Na substituting for Sc in AlB2-type ScB2 (P6/mmm) (1 in 8) was studied in PET-OMat-S (machine-learned potential), where its substitution energy equals 4.2 eV.
Within r2SCAN, Ru substituting for Si in Ba3SiO5 (I4/mcm) (1 in 4) is found to have a substitution energy of 8.4 eV.
Within PET-OMat-S (machine-learned potential), a neutral Te vacancy (next to 2 Ti and 1 Zr) in a sheet of ZrTi3Te8 (36-atom cell, from the pure elements) is found to have a formation energy of 1.5 eV.
The (110) surface of Hf4C3N (P4/mmm) (11.4 Å film) was studied in HSE06, where its density of states within about 0.2 eV of the Fermi level equals 0.117 states/eV per atom.
Within r2SCAN+rVV10, a neutral Ni monovacancy (VNi) (site 2 of 3) in CoNi₃CuAl₅ (P4mm, #99) (40-atom cell, μ_i = μ_i(pure element)) (remark: doubtful: it includes the strain energy of another functional's geometry) is found to have a formation energy of 1.2 eV.
Within revTPSS, scheelite-type CaMoO₄ (remark: doubtful: it includes the strain energy of another functional's geometry) is found to have a formation energy of -2.5 eV/atom. In experiments on it, the formation enthalpy is -1541.4 kJ/mol (single crystal, 298 K).
Within MACE-MPA-0 (machine-learned potential), Ni substituting for Co in PuCo2Si2 (Fmmm) (1 in 12) is found to have a substitution energy of -0.1 eV.
Within PBEsol, Au₄Ag₂Sn₃ (C2/m, #12) is found to have a density of states within about 0.4 eV of the Fermi level of 0.304 states/eV per atom.
Within PET-OMat-S (machine-learned potential), LaRhGa₄Si₂ (P4/mmm, #123) is found to have a volume of 19 Å³/atom.
Within HSE06, the (001) surface of Ca3TaN3 (Cmcm) (10.2 Å film) is found to have an electron affinity of 2.2 eV.
The (100) face of SrPdZnSn₂ (P4/nmm, #129) (t_film = 9.1 Å) was studied in r2SCAN, where its mean distance to the nearest neighbour equals 2.824 Å, its distance between the film's outermost nuclei equals 7.223 Å and its shortest distance between two atoms equals 2.636 Å.
Within r2SCAN, an In-for-Zn substitution (InZn) (8-fold site) in BaMg₆Zn₄ (P-6m2, #187) (1-in-12 replacement) is found to have a density of states within about 0.4 eV of the Fermi level of 0.369 states/eV per atom.
Ti5Pd (Cmmm) was studied in r2SCAN, where its calculated band gap equals 0.0 eV.
A sheet of V₂MnBr₆ (C2/m, #12) (1L nanosheet) was studied in SOGGA (remark: not the ground state; doubtful: the gap is so narrow that the bands may be inverted), where its mean electron effective mass equals 1.37 m_e.
Within SCAN+rVV10, Na substituting for Sn in LiNbO3-type ZnSnO3 (R3c) (25% Na) is found to have a net spin moment of the cell of 3 μB and a largest spin moment on one atom of 0.427 μB.
Within PBEsol, a neutral native Si interstitial (Siᵢ) in GeSi₇ (C2/m, #12) (Ge-rich limit, 48-atom supercell) (remark: doubtful) is found to have a formation energy of 3.2 eV.
Within r2SCAN, the (100) face of VTaC₂ (C2/m, #12) (t_film = 6.5 Å) is found to have a surface energy of 1.5 J/m2.
Within LDA, BeZnTeS (Cm, #8) (remark: doubtful: it includes the strain energy of another functional's geometry) is found to have a formation energy of -0.6 eV/atom.
Within r2SCAN+rVV10, OsRuAl4 (Pmc21) is found to have a density of states within about 0.4 eV of the Fermi level of 0.363 states/eV per atom.
A Sb-for-Te substitution (SbTe) (site 5 of 6) in Mg₃CdZn₂Te₆ (P1, #1) (1-in-24 replacement) was studied in PBEsol (remark: doubtful), where its net spin moment of the cell equals 0.315 μB and its largest spin moment on one atom equals 0.073 μB.
Within r2SCAN, the (010) face of HfZr₂TiO₈ (Imm2, #44) (t_film = 10.1 Å) (remark: doubtful: a label or description may not fit the structure that was computed) is found to have an electron affinity of 4.8 eV.
Ca₃Ir₄Si₄ (I-42m, #121) was studied in PBEsol, where its density of states within about 0.4 eV of the Fermi level equals 0.393 states/eV per atom.
Within HSE06, the (101) face of Nb₄GaSb₂ (I4/mcm, #140) (t_film = 8.9 Å) is found to have a work function of 4.1 eV.
Within vdW-DF3-opt1, the (111) face of SrTl₃ (Pm-3m, #221) (t_film = 16.9 Å) (remark: doubtful: the cells may differ in a second way, such as a distortion that only some of them made, so their differences needn't come from the stated change) is found to have a work function of 3.4 eV.